First-principles data

crystal & space group & functional & result \\
\hline
Al$_{2}$AgLa$_{8}$ & #71 & r2SCAN & colour CIELAB (L*) 86; colour CIELAB (a*) -2; colour CIELAB (b*) 2; colour CIELAB (C*) 3 \\
AlPd$_{3}$Y$_{2}$ & #194 & r2SCAN & absorption of a small sphere in water (400 to 700 nm) 19 μm²/μm³; absorption of a small sphere in water (700 to 1350 nm) 4.7 μm²/μm³ \\
UInBa$_{2}$S$_{6}$ & #14 & r²SCAN+rVV10 shifted to the HSE06 gap & refractive index at long wavelengths 2.46; electronic permittivity 6.05; refractive index at 589 nm 2.63; birefringence at long wavelengths 0.011; birefringence at 589 nm 0.014; onset of direct absorption at 1 per μm 2.88 eV \\
trirubidium phosphate & #62 & r2SCAN & electron density of states mass 0.52 m_e; effective density of conduction states at 300 K 9.4e+18 per cm³; distance to the next conduction band 0.76 eV; hole mass 18 m_e; hole density of states mass 18 m_e; effective density of valence states at 300 K 2e+21 per cm³ \\
IrRh$_{5}$Fe$_{6}$ & #71 & r2SCAN & mean Bader charge (Fe) 0.70 e; mean Bader charge (Rh) -0.64 e; mean Bader charge (Ir) -1.03 e \\
C$_{16}$H$_{8}$O$_{10}$Sc$_{2}$ & #98 & r²SCAN+rVV10 & elastic constant (C11) 40.7 GPa; elastic constant (C12) 39.3 GPa; elastic constant (C13) 22.1 GPa; elastic constant (C33) 103 GPa; elastic constant (C44) 17.6 GPa; elastic constant (C66) 15.0 GPa \\
Sr2Ca2Zn3 & R-3m & r2SCAN & volume 30.6 Å³ per atom \\
Mn$_{7}$EuO$_{12}$ & #204 & r²SCAN+U & mean Bader charge (Eu) 1.93 e; mean Bader charge (Mn) 1.82 e; mean Bader charge (O) -1.22 e \\
Na2NiPuO6 & P21/c & r²SCAN+U & mean Bader basin volume (Na) 7.9 Å³; mean Bader basin volume (Ni) 7.6 Å³; mean Bader basin volume (Pu) 12.9 Å³; mean Bader basin volume (O) 13.0 Å³ \\
HfRuAl5 & P4/mmm & r2SCAN & plasma frequency 5.27 eV; rms Fermi velocity 7.09 ×10⁵ m/s; resistivity times mean free path 13.1 ×10⁻¹⁶ Ω m²; lowest plasma frequency 4.93 eV; highest plasma frequency 5.43 eV; resistivity times mean free path along best axis 12.2 ×10⁻¹⁶ Ω m² \\
AlAg$_{4}$Li$_{4}$ & #139 & r2SCAN & energy of formation -0.17 eV per atom \\
BaMg$_{2}$P$_{2}$O$_{8}$ & #147 & r2SCAN & gap slope with pressure 41.6 meV/GPa; calculated gap slope with log volume -3.06 eV; calculated least direct gap slope with log volume -2.98 eV; hydrostatic bulk modulus 73.5 GPa \\